formula	symmetry	case	theory	remark	result	measured
WMn2Si	Fm-3m	(110) surface, 4.1 Å film	WC	-	magnetic moment 0.6 μB per atom	-
Ba3In2Ge2 (barium indium germanide)	No. 71	(010) face, slab thickness = 10.1 Å	r²SCAN	-	theoretical energy gap 0.0 eV	-
TaCo4Al3	I4/mmm	(100) surface, 6.1 Å film	r²SCAN	-	surface energy σ 2.4 J/m2	-
intermetallic TaNbSn	No. 107	(100) face, slab thickness = 7.0 Å	GGA-PBEsol	-	WF 4.1 eV	-
intermetallic MgZrAg	-	(110)-oriented film, ca. 12 Å thick, in the ordered crystal's own setting, outermost Ag sites occupied by Cu	r²SCAN	-	magnetic moment 0.1 μB per atom	-
NiWO4 (nickel tungsten oxide)	No. 14	(001) face, slab thickness = 10.0 Å	PBEsol+U	doubtful: it includes the strain energy of another functional's geometry	surface energy σ 1.1 J/m2	-
intermetallic CoNi2Al4	No. 166	-	rMS-RPBEl	-	electronic density of states near the Fermi level (within about 0.4 eV) 0.263 states/eV per atom	-
intermetallic Y2Pt3PdGa2	No. 156	neutral gallium self-interstitial, cell size N_atoms = 32	r²SCAN	-	maximum host-atom displacement 0.591 angstrom	-
ScBi3S6	P21/m	(010) surface, 7.7 Å film	GGA-PBEsol	-	VBM depth below vacuum 5.5 eV	-
GaSe2 (gallium selenide)	No. 2	atomically thin sheet, 1L	r2SCAN+D3(BJ)	-	electron affinity 3.8 eV	-
paraelectric Al2BaO4	-	-	optPBE-vdW	-	enthalpy of formation -3.3 eV/atom	Al2BaO4 (P63): formation enthalpy -557.88 kcal/mol (298 K)
intermetallic Co2PtCu5	No. 65	neutral interstitial carbon, cell size N_atoms = 32	GGA-PBEsol	-	electronic density of states near the Fermi level (within about 0.4 eV) 0.862 states/eV per atom; electron spin polarization in an energy window around EF -55.79 %; total magnetization of the cell 10.93 Bohr magnetons; highest spin magnetic moment among all atomic sites 1.619 Bohr magnetons	-
rock-salt ScS	Fm-3m	-	GGA-PBEsol	-	electronic density of states near the Fermi level (within about 0.4 eV) 0.492 states/eV per atom	-
intermetallic AgAuSn	No. 216	neutral gold on the tin site, cell size N_atoms = 24	HSE	-	electronic density of states near the Fermi level (within about 0.4 eV) 0.329 states/eV per atom	-
PdNb2S4Se2	C2/m	Ga substituting for Pd, 1 in 5	HSE06+D3(BJ)	-	electronic density of states near the Fermi level (within about 0.4 eV) 0.116 states/eV per atom	-
Ti3VC2Sb2	P3m1	-	r²SCAN	-	a 3.235 angstrom; lattice parameter c 12.84 angstrom; mass per unit volume 6.595 g/cm3; mean distance to the closest neighbouring atom 2.309 angstrom; minimum distance between any two atoms 2.099 angstrom	-
SrAl6HfO12 (strontium aluminum hafnium oxide)	No. 5	neutral aluminum vacancy defect (site 4 of 4), 40 atoms per supercell, pure elements as reference	vdW-DF2	doubtful: it includes the strain energy of another functional's geometry	E_f 10.0 eV	-
Hg2Ag4SiGeS2Te6	No. 8	-	mBEEF	-	theoretical energy gap 0.4 eV	-
Zn2TeSe	P4mm	-	DD-PBE0	-	theoretical energy gap 1.8 eV	ZnSe0.5Te0.5 (alloy, F-43m): band gap 2.12 eV
intermetallic VRh3	No. 221	substitutional iron impurity at the vanadium site, 25% Fe substitution	PBEsol+DMFT	-	largest long-lived d-shell local moment in the paramagnetic state 2.783 Bohr magnetons; max. d-shell μ_inst 2.959 Bohr magnetons	-
Ni2La2AsP	No. 187	(11-20) face, slab thickness = 8.1 Å	GAM	-	VBM depth below vacuum 3.1 eV	-
Fe2Co3Ge (iron cobalt germanide)	No. 164	-	GGA-PBEsol	-	compression modulus 207 GPa	-
ordered SrS0.2Se0.8	No. 139	neutral strontium vacancy defect (next to 4 S and 2 Se), cell size N_atoms = 30	GGA-PBEsol	doubtful: the moment doesn't fit the electron count, so bands are partly filled on this k-mesh	theoretical maximum bandgap in the neighbourhood of the Fermi energy 2.104 eV; theoretical energy gap between occupied and unoccupied states 0.000 eV	-
HfZrSn2S8 (hafnium zirconium tin sulfide)	No. 119	(100) face, slab thickness = 8.3 Å	HSE	-	theoretical energy gap 1.5 eV	-
CsCN4O2	No. 2	-	HSE12	-	theoretical Eg (direct) 3.023 eV	-
CuBC4N4	No. 215	substitutional aluminum impurity at the nitrogen site, substitution level 1/16	MS0	-	theoretical energy gap between occupied and unoccupied states 1.567 eV	-
Sr2Pd2Ag	P4/mbm	(100) surface, 7.4 Å film	r²SCAN	doubtful	electronic density of states near the Fermi level (within about 0.2 eV) 0.333 states/eV per atom	-
D019 InTi3	No. 194	substitutional cadmium impurity at the indium site, substitution level 1/6	r²SCAN	-	a 5.891 angstrom; lattice parameter c 4.776 angstrom; mean distance between the dopant and its 12 nearest neighbours 2.943 angstrom; ΔV_atom/V_atom -0.174 %	-
Ba2Sr2PbGeS8	Pm	-	DFT-LDA	-	directional harmonic mean hole mass ⟨1/mh*⟩⁻¹ 0.497 m_0	-
B2NP	No. 31	(100) face, slab thickness = 10.0 Å	PET-MAD-S 1.6 (machine-learned potential)	-	surface energy σ 0.1 J/m2	-
TiNb2TaC4 (titanium niobium tantalum carbide)	No. 123	-	GGA-PBEsol	-	electronic density of states near the Fermi level (within about 0.4 eV) 0.325 states/eV per atom	-
MgBa2B2S6	No. 12	neutral barium self-interstitial, cell size N_atoms = 33	r2SCANh	-	theoretical maximum bandgap in the neighbourhood of the Fermi energy 2.888 eV; theoretical energy gap between occupied and unoccupied states 2.888 eV	-